compound & system & method & remark & energy gain on adsorption of an isolated atom, E(slab) + E(free atom) − E(adatom/slab) [eV] \\
\hline
isolated Sb adatom on H-terminated Si(100)-(2×1) (one H per dimer atom) & before reaction with the surface & r2SCAN+rVV10 & this method missed its lab check; rests on an intact structure that is metastable against reacting with the surface & 0.22 \\